Simulation summary

Calculations on tetragonal CaY2In3 (space group P4/mmm, no. 123) with r²SCAN yield an imaginary part of the interband dielectric function at 3 eV of 10 and an imaginary part of the interband dielectric function at 5 eV of 5.4.
With r²SCAN, we obtain for orthorhombic Pd2Au3In (space group Fddd, no. 70) an imaginary part of the interband dielectric function at 0.5 eV of 43, an imaginary part of the interband dielectric function at 0.75 eV of 27, an imaginary part of the interband dielectric function at 1 eV of 12, an imaginary part of the interband dielectric function at 1.25 eV of 7.4, an imaginary part of the interband dielectric function at 1.5 eV of 7.7 and an imaginary part of the interband dielectric function at 2 eV of 9.7.
Calculations on monoclinic Pd3Pt2Ga2 (space group C2/m, no. 12) with r²SCAN yield an imaginary part of the interband dielectric function at 3 eV of 10 and an imaginary part of the interband dielectric function at 5 eV of 6.4.
With r²SCAN, we obtain for Nb2IrSi2 (space group P4/mbm) an imaginary part of the interband dielectric function at 0.5 eV of 44, an imaginary part of the interband dielectric function at 0.75 eV of 37, an imaginary part of the interband dielectric function at 1 eV of 30, an imaginary part of the interband dielectric function at 1.25 eV of 14, an imaginary part of the interband dielectric function at 1.5 eV of 17 and an imaginary part of the interband dielectric function at 2 eV of 21.
Calculations on cubic La6Mg23P (space group Fm-3m, no. 225) with r²SCAN yield an imaginary part of the interband dielectric function at 0.5 eV of 67, an imaginary part of the interband dielectric function at 0.75 eV of 74, an imaginary part of the interband dielectric function at 1 eV of 52, an imaginary part of the interband dielectric function at 1.25 eV of 39, an imaginary part of the interband dielectric function at 1.5 eV of 34 and an imaginary part of the interband dielectric function at 2 eV of 18.
Calculations on tetragonal La2TcPt3Si4 (space group P-4m2, no. 115) with r²SCAN yield an imaginary part of the interband dielectric function at 3 eV of 11 and an imaginary part of the interband dielectric function at 5 eV of 9.8.
Calculations on CsTlAgCl4 (space group Cmcm) with r²SCAN+rVV10 yield an imaginary part of the interband dielectric function at 0.5 eV of 15, an imaginary part of the interband dielectric function at 0.75 eV of 4.9, an imaginary part of the interband dielectric function at 1 eV of 1.7, an imaginary part of the interband dielectric function at 1.25 eV of 2.2, an imaginary part of the interband dielectric function at 1.5 eV of 1.4 and an imaginary part of the interband dielectric function at 2 eV of 1.8.
Calculations on Sr2Zn2SnSi (space group P-6m2) with r²SCAN yield an imaginary part of the interband dielectric function at 0.5 eV of 8.7, an imaginary part of the interband dielectric function at 0.75 eV of 2.8, an imaginary part of the interband dielectric function at 1 eV of 0.42, an imaginary part of the interband dielectric function at 1.25 eV of 23, an imaginary part of the interband dielectric function at 1.5 eV of 21 and an imaginary part of the interband dielectric function at 2 eV of 20.
With r²SCAN, we obtain for tetragonal Sr4SnBi (space group P4/mmm, no. 123) an imaginary part of the interband dielectric function at 0.5 eV of 0.14, an imaginary part of the interband dielectric function at 0.75 eV of 0.13, an imaginary part of the interband dielectric function at 1 eV of 0.32, an imaginary part of the interband dielectric function at 1.25 eV of 0.73, an imaginary part of the interband dielectric function at 1.5 eV of 3.7 and an imaginary part of the interband dielectric function at 2 eV of 5.8.
Calculations on Sn3AsP2 (space group I4/mmm) with r²SCAN yield an imaginary part of the interband dielectric function at 0.5 eV of 4.1, an imaginary part of the interband dielectric function at 0.75 eV of 1.8, an imaginary part of the interband dielectric function at 1 eV of 1.5, an imaginary part of the interband dielectric function at 1.25 eV of 1.7, an imaginary part of the interband dielectric function at 1.5 eV of 4.5 and an imaginary part of the interband dielectric function at 2 eV of 47.
Calculations on LiCoAs (space group P4/nmm) with r²SCAN yield an imaginary part of the interband dielectric function at 3 eV of 7.1 and an imaginary part of the interband dielectric function at 5 eV of 7.0.
With r²SCAN, we obtain for tetragonal Mg2Ag2Zn5Al (space group P4/mbm, no. 127) an imaginary part of the interband dielectric function at 0.5 eV of 128, an imaginary part of the interband dielectric function at 0.75 eV of 109, an imaginary part of the interband dielectric function at 1 eV of 100, an imaginary part of the interband dielectric function at 1.25 eV of 53, an imaginary part of the interband dielectric function at 1.5 eV of 34 and an imaginary part of the interband dielectric function at 2 eV of 21.
With r²SCAN, we obtain for orthorhombic ZrNb5 (space group Cmmm, no. 65) an imaginary part of the interband dielectric function at 3 eV of 17 and an imaginary part of the interband dielectric function at 5 eV of 17.
Calculations on cubic Ti2MnRu (space group Fm-3m, no. 225) with r²SCAN yield an imaginary part of the interband dielectric function at 0.5 eV of 41, an imaginary part of the interband dielectric function at 0.75 eV of 41, an imaginary part of the interband dielectric function at 1 eV of 24, an imaginary part of the interband dielectric function at 1.25 eV of 31, an imaginary part of the interband dielectric function at 1.5 eV of 31 and an imaginary part of the interband dielectric function at 2 eV of 22.
Calculations on MgAg4Zn5 (space group P4/mmm) with r²SCAN yield an imaginary part of the interband dielectric function at 3 eV of 8.8 and an imaginary part of the interband dielectric function at 5 eV of 2.6.
With r²SCAN, we obtain for Mg2AuGa (space group Fm-3m) an imaginary part of the interband dielectric function at 3 eV of 2.0 and an imaginary part of the interband dielectric function at 5 eV of 3.8.